First-principles data

RPBE//rev-vdW-DF2 run on the reaction cyclo[C(CCH2)CHCH(O)CHCH]* → cyclo[C(CCH)CHCH(O)CHCH]* + H* on Ru(10-11) finished: activation barrier relative to the adsorbed reactant = 0.42 eV
RPBE//rev-vdW-DF2 run on dissociation step *CH3C → *CH3 + *C on the (111) facet of Mo finished: activation barrier relative to the adsorbed reactant = 0.97 eV
RPBE//rev-vdW-DF2 run on H2* → 2 H* on acac-precovered Rh(111) (1.3 acac/nm²), 1.57 nm² cell, acac: acetylacetonate (remark: it may split as it lands) finished: activation barrier relative to the adsorbed reactant = 0.03 eV